compound  space group  case  theory  remark  surface energy σ [J/m^2]
Ge3O4 (010) surface  Pbam  16.7 Å film  PBEsol  -  0.37
Ti3Co2Cu intermetallic  P4/mmm  (110) surface plane, 6.3 Å film  r2SCAN  doubtful: it includes the strain energy of another functional's geometry  2.02
Mn3Ni intermetallic  P6_3/mmc  (10-10) surface plane, 12.8 Å film  PBEsol  -  3.07
Pu2Ni2In  P4/mbm  (100) surface, 10.6 Å film  HSEsol  not the ground state; doubtful: it includes the strain energy of another functional's geometry  1.35
Ti3Co2 intermetallic  P4/mmm  (110) surface plane, 8.3 Å film  PET-OMat-S (machine-learned potential)  -  1.64
europium(II) molybdate (001) surface  I4_1/a  11.5 Å film  r2SCAN  -  0.59
HfCrRuAl intermetallic  F-43m  (110) surface plane, 15.4 Å film  AM05  doubtful: it includes the strain energy of another functional's geometry  2.58
Sr2PdAg intermetallic  P2_1/m  (010) surface plane, 6.9 Å film  r2SCAN  -  0.69
MgCd2S2Se  Imm2  (100) surface, 10.4 Å film  PBEsol  -  0.46
tantalum tin oxide (Ta2SnO6)  C2/m  (110) surface plane, 14.1 Å film  PBEsol  doubtful: the cells may differ in a second way, such as a distortion that only some of them made, so their differences needn't come from the stated change  0.57
TiV2C2  Immm  (010) surface, 8.0 Å film  LDA  doubtful: it includes the strain energy of another functional's geometry  2.71
ordered Mg0.4Zn0.6Se (100) surface  I-4m2  4.1 Å film  PET-MAD-S 1.6 (machine-learned potential)  -  0.41
Ta2Nb2Mn intermetallic  I4/mmm  (101) surface plane, 12.4 Å film  PBEsol  -  2.93
aluminium monoxycarbide (110) surface  I-42d  9.4 Å film  r2SCAN  -  2.06
Cs2PbCl2At2  I4/mmm  (100) surface, 8.5 Å film  PET-MAD-S 1.6 (machine-learned potential)  -  0.16
HfTiGe  I4/mmm  (001) surface, 14.7 Å film  PBEsol  -  1.99
ordered Mg0.25Zn0.75O (100) surface  I4/mmm  4.3 Å film  r2SCAN  -  0.90
ordered InP0.8Sb0.2 (010) surface  Cm  4.2 Å film  PBEsol  -  0.50
Ir5Pt  P4/mmm  (110) surface, 3.8 Å film  N12  doubtful: it includes the strain energy of another functional's geometry  2.92
Sr2PdAuIn4 intermetallic  Amm2  (010) surface plane, 11.4 Å film  rev-vdW-DF2  doubtful: it includes the strain energy of another functional's geometry  0.92
Fe4Co4Ni5 intermetallic  I4/m  (100) surface plane, 4.5 Å film  PBEsol  -  2.98
barium cobalt nitride (BaCo2N2)  I4/mcm  (101) surface plane, 10.0 Å film  HSE06  doubtful: it includes the strain energy of another functional's geometry  0.90
iridium nickel oxide (Ir2NiO6)  P4_2/mnm  (100) surface plane, 4.4 Å film  r2SCAN  -  1.87
Mg2Sc3Cu intermetallic  P4/mmm  (110) surface plane, 4.6 Å film  HSE06  doubtful: it includes the strain energy of another functional's geometry  1.13
FePdNi  I4mm  (100) surface, 5.2 Å film  PET-OMat-S (machine-learned potential)  -  1.93
WCo3Al2 intermetallic  P4/mmm  (110) surface plane, 3.9 Å film  EAM (force field)  -  1.81
YB2C2 (101) surface  I4/mcm  8.5 Å film  r2SCAN  -  1.74
scandium germanide (ScGe3)  Cmcm  (001) surface plane, 9.5 Å film  r2SCAN  -  1.09
BaC2  C2/c  (010) surface, 7.1 Å film  HSE06  doubtful: the cells may differ in a second way, such as a distortion that only some of them made, so their differences needn't come from the stated change  0.65
V2MoAu intermetallic  P4/mmm  (110) surface plane, 8.8 Å film  PET-OMat-S (machine-learned potential)  -  1.92
Mg5Zn  P4/mmm  (110) surface, 6.7 Å film  HSE06  doubtful: it includes the strain energy of another functional's geometry  0.74
CsZnAs  P-6m2  (11-20) surface, 10.6 Å film  PBEsol  -  0.36